Relaxed structures from a DFT study of a Si dangling bond (backed by two Si and one Ge) near the interface of SiO2 on Si0.5Ge0.5(001) strained to Si

They can include metastable forms and reference structures, such as a clean host or a free molecule. Learned potentials proposed many of the starting structures, and made any amorphous part.

A reaction's end (Ge44H8NO69Si89, net moment 1 μB), relaxed in r2SCAN:
211
Lattice="10.8886 0 0 0 10.8886 0 0.5626 0.159 30.5215" pbc="T T T"
O 2.851 8.146 0.098
O 8.419 2.605 0.215
Si 4.435 4.136 0.629
Si 1.704 7.055 0.588
Si 7.884 7.3 0.616
Si 3.856 9.349 0.617
Si 7.297 1.515 0.737
Si 1.36 1.301 0.756
Si 9.51 3.689 0.825
Si 9.315 9.136 0.779
H 6.638 7.507 1.589
Si 2.798 5.359 1.859
Si 8.418 5.431 1.914
Si 2.817 0.016 2.019
Ge 5.765 2.799 2.046
Ge 0.236 8.236 2.018
Si 8.273 10.786 2.102
Ge 0.085 2.572 2.235
Ge 5.321 8.388 2.202
Ge 4.246 1.402 3.364
Si 1.522 4.063 3.399
Si 7.057 4.19 3.441
Ge 4.087 6.718 3.407
Ge 9.713 6.798 3.398
Si 1.538 9.571 3.477
Si 6.88 9.58 3.532
Ge 9.57 1.232 3.594
Si 2.89 2.764 4.792
Ge 0.164 5.398 4.846
Ge 5.566 5.421 4.83
Si 2.843 8.171 4.83
Si 8.3 8.169 4.79
Ge 5.535 0.037 4.908
Si 8.308 2.779 4.864
Ge 0.133 10.799 4.947
Ge 1.544 1.382 6.229
Si 4.191 4.084 6.246
Ge 6.966 6.82 6.232
Si 4.165 9.513 6.248
Ge 6.953 1.427 6.28
Si 9.663 4.069 6.263
Ge 1.519 6.816 6.264
Si 9.596 9.471 6.281
Si 8.293 5.403 7.627
Si 2.83 10.853 7.639
Si 8.282 10.871 7.648
Ge 0.16 2.746 7.672
Ge 5.565 2.785 7.689
Si 2.86 5.422 7.651
Ge 5.58 8.212 7.655
Ge 10.997 8.167 7.683
Ge 4.166 1.356 9.033
Ge 9.633 1.348 9.071
Si 1.545 4.08 9.066
Si 6.977 4.101 9.078
Ge 4.197 6.808 9.07
Ge 9.622 6.758 9.061
Si 1.499 9.528 9.06
Si 6.949 9.553 9.067
Si 8.286 8.171 10.418
Si 2.878 2.745 10.464
Si 8.302 2.754 10.479
Ge 5.597 5.424 10.489
Ge 11.027 5.378 10.466
Si 2.848 8.209 10.46
Ge 11.019 10.845 10.491
Ge 5.544 10.891 10.459
Si 9.591 9.481 11.831
Ge 1.553 1.359 11.871
Ge 6.908 1.404 11.882
Si 4.216 4.071 11.881
Si 9.658 4.064 11.896
Ge 1.534 6.779 11.854
Ge 6.995 6.82 11.89
Si 4.163 9.571 11.868
Ge 10.954 8.114 13.219
Ge 5.576 8.249 13.218
Si 8.21 10.805 13.183
Ge 11.062 2.728 13.28
Si 2.904 5.414 13.265
Si 8.336 5.416 13.297
Si 2.86 10.889 13.334
Ge 5.559 2.794 13.385
Ge 9.595 1.245 14.512
Ge 4.264 6.848 14.636
Si 1.454 9.439 14.563
Si 1.588 4.076 14.665
Si 6.908 9.542 14.687
Ge 4.171 1.393 14.834
Si 7.018 4.147 14.754
Ge 9.639 6.777 14.771
Si 10.933 10.72 15.865
Si 8.371 2.656 15.977
Si 2.799 8.165 15.975
Ge 11.124 5.383 16.106
Ge 5.817 5.71 16.13
Si 8.268 8.24 16.089
Si 3.025 2.996 16.225
Ge 5.611 10.885 16.197
O 1.087 0.897 16.55
Si 10.079 3.602 17.258
Si 7.316 1.163 17.434
Si 4.237 4.599 17.368
Si 1.832 6.576 17.4
Si 3.971 9.594 17.374
Si 9.444 9.754 17.381
Si 0.81 1.996 17.71
O 2.303 2.649 17.715
Ge 6.95 7.183 17.781
O 3.071 5.631 17.918
O 8.413 10.926 17.927
H 3.054 10.542 18.068
H 9.653 3.983 18.617
O 6.819 2.008 18.741
O 5.02 3.969 18.65
O 1.123 7.209 18.721
O 10.003 8.959 18.707
Si 5.34 8.543 18.899
O 11.232 1.17 19.023
Si 6.332 3.405 19.399
O 7.552 4.482 19.438
O 9.61 6.407 19.466
Si 10.649 7.663 19.45
Si 8.025 6.033 19.659
O 5.935 9.842 19.736
O 4.778 7.509 20.054
Si 10.948 1.215 20.609
O 5.867 3.105 20.902
O 11.06 8.123 20.945
O 9.357 1.155 20.967
O 0.694 2.592 21.136
O 7.768 6.351 21.247
Si 5.659 10.394 21.239
O 0.734 10.765 21.242
O 4.675 0.78 21.32
O 3.279 2.955 21.529
Si 4.587 7.652 21.662
Si 4.74 2.338 21.76
O 7.069 10.867 21.841
O 1.605 4.955 21.876
Si 10.968 9.43 21.892
Si 1.792 3.336 22.05
O 3.061 7.253 22.014
Si 8.623 0.246 22.103
O 4.958 9.182 22.069
O 9.391 9.711 22.161
O 5.542 6.653 22.492
Si 7.05 6.112 22.687
Si 2.341 6.048 22.816
O 7.05 4.545 23.126
O 5.243 2.535 23.291
O 0.837 9.15 23.282
O 8.758 0.993 23.521
O 1.5 2.818 23.55
O 3.474 5.2 23.604
O 1.339 6.658 23.921
O 7.73 6.964 23.888
Si 6.256 3.511 24.102
H 1.983 3.187 24.296
Si 0.697 8.043 24.447
O 10.043 7.767 24.754
Si 8.124 1.211 24.981
O 7.25 2.574 24.963
O 5.404 4.408 25.149
Si 3.952 5.101 25.135
Si 8.616 7.227 25.216
O 7.211 10.803 25.383
O 2.834 4.145 25.82
O 4.024 6.576 25.78
O 1.407 8.574 25.778
O 9.362 1.404 26
O 8.779 5.835 26.039
O 5.465 8.807 26.139
O 7.989 8.378 26.187
H 2.868 10.583 26.28
Si 6.89 9.56 26.378
O 0.818 2.652 26.596
Si 4.568 7.65 26.861
Si 2.196 9.433 26.895
Si 10.218 2.215 27.097
Si 2.06 3.551 27.106
O 9.445 3.598 27.435
Si 8.991 5.152 27.494
O 3.309 8.416 27.534
O 3.086 2.611 27.927
O 5.224 4.161 27.911
O 5.438 6.811 27.948
O 6.897 10.174 27.886
O 1.599 4.803 28.009
O 1.153 9.969 28.009
O 5.366 1.438 28.235
O 10.413 1.195 28.343
O 7.585 5.184 28.264
O 10.148 6.004 28.281
Si 4.568 2.813 28.537
Si 6.03 5.428 28.567
H 8.105 8.174 28.92
Si 6.158 0.229 28.981
Si 11.135 10.812 29.047
Si 0.593 5.494 29.067
N 7.619 7.687 29.659
H 6.638 7.922 29.662
O 10.048 9.812 29.724
O 1.408 6.686 29.802
O 5.127 10.185 29.822
O 7.25 0.915 29.945
O 4.517 3.091 30.131
O 11.012 4.362 30.113
O 5.756 5.396 30.176
O 1.14 0.421 30.285
H 2.495 2.495 30.422

A reaction's end (Ge44H8NO69Si89, net moment 1 μB), relaxed in r2SCAN:
211
Lattice="10.8886 0 0 0 10.8886 0 0.5626 0.159 30.5215" pbc="T T T"
O 2.872 8.157 0.101
O 8.39 2.67 0.203
Si 4.415 4.154 0.625
Si 1.702 7.085 0.583
Si 3.916 9.324 0.644
Si 1.331 1.264 0.726
Si 7.291 1.563 0.752
Si 9.462 3.764 0.834
Si 9.238 9.199 0.875
Si 7.591 7.515 0.984
Si 2.818 5.405 1.853
Si 8.34 5.501 1.95
Si 2.822 0.01 1.998
Ge 5.74 2.821 2.042
Ge 0.198 8.235 2.006
Ge 5.597 8.29 2.002
Ge 0.108 2.636 2.189
Si 8.282 10.883 2.157
Ge 4.207 6.772 3.32
Ge 4.234 1.409 3.355
Si 1.555 4.089 3.381
Ge 9.713 6.802 3.423
Si 1.534 9.571 3.45
Si 7.052 4.186 3.453
Si 6.898 9.591 3.515
Ge 9.625 1.303 3.6
Si 2.901 2.782 4.778
Ge 0.19 5.398 4.84
Ge 5.58 5.442 4.825
Si 2.901 8.19 4.756
Si 8.316 8.208 4.783
Ge 5.542 0.041 4.885
Si 8.33 2.81 4.865
Ge 0.161 10.818 4.932
Ge 1.568 1.397 6.221
Si 4.209 4.096 6.23
Ge 1.581 6.828 6.21
Ge 6.994 6.841 6.222
Si 4.174 9.527 6.229
Ge 6.977 1.428 6.254
Si 9.682 4.09 6.267
Si 9.622 9.492 6.269
Si 2.882 5.434 7.631
Si 8.315 5.425 7.619
Ge 0.161 8.18 7.637
Ge 5.594 8.227 7.632
Si 2.851 10.866 7.626
Si 8.301 10.881 7.632
Ge 0.175 2.755 7.661
Ge 5.593 2.794 7.66
Ge 4.193 1.37 9.013
Si 1.564 4.093 9.047
Ge 9.661 6.782 9.03
Si 1.523 9.539 9.042
Si 6.966 9.562 9.047
Ge 9.648 1.358 9.057
Si 7 4.111 9.056
Ge 4.216 6.82 9.052
Si 2.899 2.756 10.442
Ge 11.047 5.392 10.446
Si 2.868 8.22 10.444
Si 8.313 8.185 10.391
Ge 5.565 10.901 10.441
Si 8.319 2.765 10.464
Ge 5.616 5.43 10.467
Ge 11.035 10.851 10.472
Ge 1.573 1.367 11.847
Ge 1.553 6.789 11.838
Si 9.608 9.491 11.816
Si 4.183 9.581 11.85
Ge 6.928 1.413 11.867
Si 4.235 4.081 11.862
Si 9.677 4.075 11.877
Ge 7.019 6.827 11.863
Si 2.921 5.421 13.248
Ge 10.97 8.123 13.203
Ge 5.598 8.255 13.195
Si 8.229 10.813 13.17
Ge 11.081 2.736 13.258
Si 8.353 5.424 13.278
Si 2.876 10.897 13.315
Ge 5.574 2.801 13.367
Ge 9.615 1.255 14.497
Si 1.469 9.45 14.546
Si 1.604 4.083 14.647
Ge 4.28 6.858 14.616
Si 7.033 4.154 14.734
Si 6.925 9.548 14.669
Ge 4.184 1.401 14.818
Ge 9.654 6.785 14.754
Si 10.946 10.725 15.851
Si 8.384 2.664 15.96
Si 2.812 8.173 15.958
Ge 11.139 5.39 16.086
Ge 5.827 5.714 16.11
Si 8.279 8.243 16.075
Si 3.035 3 16.211
Ge 5.626 10.892 16.177
O 1.096 0.893 16.555
Si 10.091 3.612 17.24
Si 4.246 4.606 17.349
Si 7.328 1.169 17.416
Si 1.843 6.583 17.384
Si 3.985 9.602 17.355
Si 9.453 9.758 17.365
Si 0.817 2.004 17.701
O 2.311 2.656 17.705
Ge 6.957 7.184 17.765
O 3.083 5.64 17.905
O 8.425 10.932 17.915
H 3.072 10.549 18.056
O 5.03 3.977 18.634
H 9.667 3.997 18.599
O 6.827 2.01 18.727
O 1.13 7.21 18.71
O 10.012 8.965 18.696
Si 5.347 8.546 18.88
O 11.235 1.191 19.023
Si 6.339 3.407 19.381
O 7.562 4.48 19.43
Si 10.656 7.669 19.436
O 9.614 6.414 19.467
Si 8.029 6.035 19.643
O 5.945 9.841 19.726
O 4.773 7.518 20.04
Si 10.94 1.23 20.605
O 5.865 3.108 20.884
O 11.069 8.131 20.934
O 9.348 1.169 20.968
O 0.679 2.605 21.145
O 7.762 6.345 21.236
Si 5.651 10.402 21.22
O 0.721 10.778 21.242
O 4.661 0.786 21.29
O 3.271 2.97 21.51
Si 4.58 7.663 21.644
Si 4.73 2.343 21.731
O 7.053 10.887 21.837
O 1.595 4.968 21.879
Si 10.955 9.437 21.878
Si 1.788 3.348 22.043
O 3.053 7.269 22.004
Si 8.611 0.248 22.09
O 4.952 9.192 22.056
O 9.372 9.709 22.131
O 5.532 6.662 22.479
Si 7.036 6.111 22.668
Si 2.331 6.068 22.808
O 7.029 4.549 23.127
O 5.226 2.53 23.268
O 0.803 9.165 23.283
O 8.752 0.97 23.524
O 1.512 2.829 23.547
O 3.467 5.225 23.601
O 1.335 6.68 23.921
O 7.72 6.966 23.872
Si 6.234 3.502 24.086
H 1.994 3.212 24.287
Si 0.681 8.059 24.448
O 10.031 7.767 24.773
O 7.226 2.558 24.948
Si 8.109 1.2 24.975
O 5.375 4.385 25.142
Si 3.934 5.102 25.129
Si 8.601 7.213 25.201
O 7.207 10.787 25.398
O 2.792 4.167 25.809
O 4.034 6.564 25.802
O 1.39 8.596 25.78
O 9.341 1.404 26.002
O 8.766 5.798 25.998
O 7.959 8.338 26.199
O 5.445 8.823 26.191
Si 6.889 9.55 26.398
H 2.817 10.598 26.392
O 0.782 2.661 26.635
Si 4.547 7.65 26.883
Si 2.149 9.416 26.947
Si 10.186 2.193 27.12
Si 2.044 3.554 27.104
O 9.384 3.573 27.459
Si 9.001 5.14 27.456
O 3.272 8.387 27.553
O 3.103 2.609 27.873
O 5.286 4.107 27.869
O 6.935 10.163 27.913
O 1.608 4.797 28.03
O 5.442 6.811 27.968
O 1.082 9.897 28.068
O 5.366 1.418 28.247
O 10.157 6.013 28.223
O 10.371 1.152 28.349
O 7.609 5.324 28.28
Si 4.566 2.794 28.527
Si 6.007 5.392 28.539
Si 6.177 0.228 29.002
Si 0.596 5.524 29.06
H 8.074 6.911 29.138
Si 11.049 10.756 29.088
H 8.385 8.529 29.238
H 6.842 7.965 29.396
N 7.815 7.769 29.626
O 9.934 9.761 29.749
O 1.409 6.724 29.775
O 5.159 10.158 29.817
O 7.266 0.929 29.956
O 4.471 3.134 30.101
O 10.957 4.433 30.108
O 5.779 5.385 30.145
H 2.457 2.352 30.272
O 1.008 0.358 30.359

A reaction's end (Ge44H8NO69Si89, net moment 1 μB), relaxed in r2SCAN:
211
Lattice="10.8886 0 0 0 10.8886 0 0.5626 0.159 30.5215" pbc="T T T"
O 2.878 8.174 0.124
O 8.389 2.656 0.245
Si 7.843 7.317 0.514
Si 4.422 4.168 0.617
Si 1.705 7.092 0.565
Si 3.967 9.31 0.628
Si 1.372 1.277 0.712
Si 7.286 1.549 0.771
Si 9.427 3.791 0.843
Si 9.215 9.218 0.813
Si 2.812 5.408 1.858
Ge 5.662 8.172 1.946
Ge 5.727 2.819 2.05
Si 8.258 5.471 2.027
Ge 0.182 8.255 1.966
Si 2.844 10.887 2.021
Ge 0.105 2.632 2.178
Si 8.28 10.872 2.163
Ge 4.201 6.782 3.314
Ge 4.241 1.401 3.368
Si 1.542 4.09 3.38
Ge 9.704 6.806 3.388
Si 1.521 9.557 3.442
Si 7.002 4.159 3.514
Si 6.889 9.535 3.471
Ge 9.622 1.304 3.592
Si 2.892 2.774 4.793
Ge 0.168 5.405 4.829
Si 2.881 8.182 4.775
Si 8.319 8.195 4.795
Si 8.318 2.778 4.899
Ge 5.535 5.446 4.853
Ge 0.154 10.816 4.931
Ge 5.543 10.891 4.87
Ge 1.557 1.388 6.227
Ge 1.558 6.815 6.219
Ge 6.98 6.83 6.223
Si 4.168 9.517 6.232
Ge 6.964 1.385 6.264
Si 4.188 4.088 6.254
Si 9.674 4.09 6.268
Si 9.62 9.489 6.275
Si 8.305 5.421 7.631
Ge 5.589 8.218 7.644
Si 2.846 10.862 7.638
Ge 0.168 2.751 7.67
Ge 5.584 2.774 7.667
Si 2.862 5.427 7.654
Ge 0.15 8.173 7.652
Si 8.298 10.866 7.656
Ge 4.183 1.364 9.029
Ge 9.65 6.777 9.045
Ge 9.641 1.356 9.07
Si 1.549 4.085 9.067
Si 6.989 4.1 9.063
Ge 4.207 6.814 9.063
Si 1.516 9.533 9.052
Si 6.955 9.552 9.066
Si 8.303 8.177 10.41
Si 2.89 2.751 10.46
Si 8.31 2.76 10.477
Ge 5.606 5.423 10.477
Ge 11.033 5.388 10.463
Si 2.86 8.214 10.458
Ge 11.03 10.849 10.483
Ge 5.556 10.897 10.457
Ge 1.545 6.784 11.85
Si 9.601 9.488 11.826
Ge 1.565 1.362 11.864
Ge 6.918 1.409 11.88
Si 4.227 4.078 11.876
Si 9.666 4.07 11.892
Ge 7.009 6.818 11.877
Si 4.174 9.576 11.864
Ge 10.963 8.119 13.214
Ge 5.59 8.25 13.208
Si 8.221 10.811 13.18
Ge 11.071 2.731 13.274
Si 2.914 5.419 13.261
Si 8.345 5.42 13.295
Si 2.869 10.892 13.331
Ge 5.568 2.8 13.38
Ge 9.604 1.251 14.51
Ge 4.274 6.853 14.63
Si 1.461 9.444 14.558
Si 1.596 4.08 14.659
Si 6.919 9.544 14.679
Ge 4.179 1.399 14.828
Si 7.026 4.151 14.752
Ge 9.648 6.782 14.767
Si 10.94 10.724 15.862
Si 8.379 2.662 15.977
Si 2.806 8.17 15.969
Ge 11.132 5.386 16.1
Ge 5.824 5.715 16.126
Si 8.275 8.243 16.085
Si 3.033 3 16.22
Ge 5.621 10.889 16.186
O 1.095 0.9 16.547
Si 10.088 3.605 17.257
Si 7.321 1.167 17.431
Si 4.242 4.604 17.362
Si 1.837 6.581 17.397
Si 3.978 9.602 17.362
Si 9.45 9.758 17.378
Si 0.819 1.997 17.709
O 2.311 2.653 17.71
Ge 6.955 7.186 17.776
O 3.076 5.636 17.913
O 8.419 10.93 17.922
H 3.063 10.553 18.054
O 5.022 3.971 18.643
H 9.665 3.99 18.615
O 6.817 2.007 18.737
O 1.125 7.212 18.717
O 10.007 8.962 18.704
Si 5.342 8.549 18.886
O 0.357 1.171 19.022
Si 6.332 3.405 19.395
O 7.556 4.479 19.424
Si 10.65 7.665 19.448
O 9.611 6.409 19.46
Si 8.027 6.031 19.652
O 5.942 9.844 19.725
O 4.763 7.518 20.034
Si 10.956 1.212 20.608
O 5.866 3.113 20.898
O 11.056 8.123 20.945
O 9.362 1.151 20.955
O 0.701 2.585 21.142
O 7.764 6.341 21.239
Si 5.662 10.395 21.229
O 0.738 10.76 21.241
O 4.681 0.783 21.305
O 3.282 2.95 21.544
Si 4.574 7.656 21.642
Si 4.747 2.337 21.761
O 7.073 10.865 21.832
O 1.606 4.955 21.863
Si 10.967 9.429 21.895
O 3.048 7.261 21.997
Si 8.624 0.251 22.096
Si 1.794 3.338 22.055
O 4.955 9.183 22.053
O 9.392 9.716 22.165
O 5.527 6.647 22.46
Si 7.033 6.114 22.675
Si 2.338 6.051 22.802
O 7.034 4.556 23.139
O 5.263 2.519 23.288
O 0.832 9.146 23.286
O 8.755 1.014 23.505
O 1.492 2.838 23.559
O 3.476 5.206 23.587
O 1.337 6.654 23.912
O 7.699 6.993 23.864
Si 6.252 3.509 24.112
H 1.943 3.241 24.308
Si 0.684 8.031 24.444
O 10.027 7.746 24.731
Si 8.145 1.226 24.977
O 7.261 2.584 24.972
Si 3.947 5.133 25.123
O 5.372 4.383 25.154
Si 8.594 7.222 25.193
O 7.245 10.812 25.386
O 4.064 6.623 25.724
O 2.787 4.248 25.834
O 1.379 8.555 25.785
O 9.405 1.412 25.973
O 8.728 5.808 25.983
O 7.985 8.37 26.182
O 5.47 8.856 26.16
H 2.809 10.582 26.307
Si 6.912 9.576 26.386
O 0.857 2.657 26.625
Si 4.58 7.67 26.847
Si 2.164 9.411 26.909
Si 10.245 2.217 27.089
Si 2.107 3.556 27.124
O 9.447 3.59 27.411
Si 9.034 5.158 27.438
O 3.301 8.405 27.522
O 3.215 2.619 27.828
O 5.367 4.196 27.935
O 5.445 6.816 27.916
O 6.944 10.195 27.892
O 1.111 9.914 28.034
O 10.279 6.009 28.075
O 1.674 4.713 28.152
O 10.423 1.193 28.337
O 5.461 1.479 28.254
O 7.689 5.267 28.311
Si 4.659 2.861 28.515
Si 6.12 5.506 28.604
H 8.002 7.909 28.786
Si 6.206 0.244 28.991
Si 0.611 5.538 29.045
Si 11.102 10.79 29.054
N 7.449 7.673 29.603
O 1.454 6.731 29.75
H 6.655 8.29 29.652
O 9.984 9.843 29.747
O 5.15 10.2 29.809
O 7.289 0.89 29.994
O 4.501 3.137 30.107
O 10.876 4.526 30.131
O 5.783 5.419 30.2
O 1.122 0.381 30.294
H 2.515 2.424 30.327
H 9.634 6.894 30.348

A reaction's end (Ge44H8NO69Si89, net moment 1 μB), relaxed in r2SCAN:
211
Lattice="10.8886 0 0 0 10.8886 0 0.5626 0.159 30.5215" pbc="T T T"
O 2.872 8.156 0.101
O 8.39 2.669 0.204
Si 4.415 4.153 0.625
Si 1.703 7.083 0.583
Si 3.917 9.323 0.644
Si 1.331 1.263 0.727
Si 7.291 1.562 0.753
Si 9.462 3.762 0.835
Si 9.238 9.198 0.876
Si 7.592 7.514 0.985
Si 2.818 5.404 1.853
Ge 5.74 2.821 2.042
Si 8.34 5.5 1.951
Ge 0.199 8.234 2.007
Ge 5.597 8.289 2.002
Si 2.822 10.898 1.999
Ge 0.108 2.634 2.19
Si 8.282 10.882 2.158
Ge 4.207 6.771 3.32
Ge 4.234 1.408 3.356
Si 1.556 4.088 3.382
Ge 9.713 6.801 3.424
Si 7.053 4.185 3.454
Si 1.535 9.57 3.45
Si 6.898 9.59 3.515
Ge 9.625 1.302 3.602
Si 2.902 2.781 4.778
Ge 0.19 5.397 4.84
Ge 5.58 5.441 4.825
Si 2.902 8.189 4.756
Si 8.317 8.207 4.784
Ge 5.542 0.04 4.885
Si 8.33 2.809 4.866
Ge 0.161 10.816 4.933
Ge 1.568 1.396 6.222
Si 4.21 4.095 6.231
Ge 1.581 6.827 6.21
Ge 6.994 6.84 6.222
Si 4.175 9.526 6.229
Ge 6.977 1.427 6.255
Si 9.683 4.089 6.268
Si 9.623 9.49 6.27
Si 2.882 5.433 7.632
Si 8.315 5.424 7.619
Ge 0.161 8.179 7.637
Ge 5.594 8.226 7.633
Si 2.851 10.865 7.627
Si 8.301 10.879 7.633
Ge 0.175 2.754 7.662
Ge 5.593 2.793 7.661
Ge 4.193 1.369 9.014
Si 1.564 4.092 9.048
Ge 9.661 6.781 9.031
Si 1.523 9.537 9.043
Si 6.967 9.561 9.047
Ge 9.648 1.357 9.058
Si 7 4.109 9.057
Ge 4.217 6.818 9.053
Si 2.899 2.755 10.443
Ge 11.047 5.391 10.447
Si 2.868 8.218 10.445
Si 8.314 8.184 10.391
Ge 5.565 10.9 10.442
Si 8.319 2.764 10.464
Ge 5.616 5.429 10.468
Ge 11.035 10.849 10.472
Ge 1.573 1.366 11.848
Ge 1.554 6.788 11.838
Si 9.608 9.49 11.817
Ge 6.928 1.411 11.868
Si 4.235 4.08 11.863
Si 9.677 4.074 11.877
Ge 7.02 6.826 11.863
Si 4.183 9.58 11.851
Si 2.921 5.42 13.248
Ge 10.971 8.122 13.203
Ge 5.598 8.254 13.195
Si 8.229 10.812 13.17
Ge 11.081 2.735 13.259
Si 8.353 5.423 13.279
Si 2.876 10.896 13.316
Ge 5.574 2.8 13.368
Ge 9.615 1.254 14.497
Si 1.469 9.449 14.547
Si 1.604 4.081 14.648
Ge 4.28 6.857 14.617
Si 7.034 4.153 14.735
Si 6.925 9.546 14.669
Ge 4.184 1.4 14.819
Ge 9.654 6.784 14.754
Si 10.946 10.724 15.852
Si 8.385 2.663 15.961
Si 2.812 8.172 15.959
Ge 11.139 5.389 16.087
Ge 5.828 5.713 16.111
Si 8.28 8.242 16.075
Si 3.035 2.999 16.212
Ge 5.626 10.89 16.178
O 1.097 0.892 16.556
Si 10.091 3.611 17.241
Si 4.246 4.605 17.35
Si 7.329 1.168 17.417
Si 1.844 6.582 17.385
Si 3.985 9.6 17.356
Si 9.453 9.757 17.366
Si 0.817 2.003 17.702
O 2.311 2.655 17.706
Ge 6.958 7.183 17.766
O 3.084 5.639 17.906
O 8.426 10.931 17.916
H 3.073 10.548 18.057
O 5.03 3.976 18.635
H 9.667 3.996 18.6
O 6.827 2.009 18.728
O 1.13 7.208 18.71
O 10.012 8.964 18.697
Si 5.348 8.545 18.881
O 11.235 1.19 19.024
Si 6.339 3.406 19.381
O 7.562 4.479 19.431
Si 10.656 7.668 19.437
O 9.615 6.413 19.467
Si 8.029 6.034 19.644
O 5.945 9.84 19.727
O 4.774 7.517 20.041
Si 10.94 1.228 20.605
O 5.865 3.107 20.885
O 11.069 8.13 20.935
O 9.348 1.168 20.968
O 0.679 2.604 21.146
O 7.762 6.344 21.237
Si 5.651 10.401 21.221
O 0.72 10.777 21.242
O 4.661 0.785 21.29
O 3.271 2.969 21.511
Si 4.58 7.662 21.645
Si 4.73 2.342 21.732
O 7.053 10.887 21.838
O 1.595 4.967 21.879
Si 10.954 9.436 21.878
Si 1.788 3.347 22.043
O 3.054 7.268 22.005
Si 8.61 0.247 22.09
O 4.952 9.191 22.057
O 9.372 9.708 22.131
O 5.533 6.661 22.481
Si 7.037 6.11 22.669
Si 2.331 6.067 22.809
O 7.029 4.548 23.128
O 5.226 2.53 23.268
O 0.802 9.164 23.284
O 8.752 0.969 23.525
O 1.512 2.829 23.548
O 3.467 5.223 23.602
O 1.336 6.679 23.921
O 7.721 6.964 23.872
Si 6.234 3.501 24.087
H 1.994 3.211 24.288
Si 0.682 8.058 24.448
O 10.032 7.766 24.775
O 7.227 2.556 24.948
Si 8.109 1.199 24.976
O 5.375 4.384 25.143
Si 3.934 5.101 25.13
Si 8.601 7.211 25.202
O 7.207 10.786 25.398
O 2.792 4.165 25.81
O 4.035 6.563 25.803
O 1.392 8.597 25.78
O 9.342 1.403 26.002
O 8.766 5.796 25.999
O 7.959 8.337 26.2
O 5.445 8.822 26.191
Si 6.889 9.549 26.398
H 2.819 10.597 26.393
O 0.782 2.659 26.636
Si 4.547 7.649 26.883
Si 2.15 9.416 26.947
Si 10.186 2.192 27.12
Si 2.045 3.553 27.105
O 9.384 3.571 27.459
Si 9.001 5.138 27.457
O 3.272 8.386 27.554
O 3.104 2.608 27.874
O 5.285 4.107 27.869
O 6.936 10.161 27.913
O 1.608 4.796 28.031
O 5.443 6.811 27.969
O 1.082 9.896 28.068
O 5.367 1.418 28.247
O 10.157 6.011 28.224
O 10.371 1.151 28.35
O 7.609 5.322 28.28
Si 4.566 2.793 28.527
Si 6.007 5.391 28.539
Si 6.177 0.227 29.002
Si 0.596 5.523 29.061
H 8.079 6.911 29.139
Si 11.05 10.755 29.088
H 8.385 8.529 29.239
H 6.843 7.96 29.395
N 7.817 7.768 29.627
O 1.409 6.723 29.776
O 9.934 9.761 29.751
O 5.158 10.158 29.817
O 7.266 0.927 29.957
O 4.472 3.133 30.101
O 10.957 4.431 30.109
O 5.778 5.385 30.145
H 2.46 2.353 30.275
O 1.01 0.358 30.358
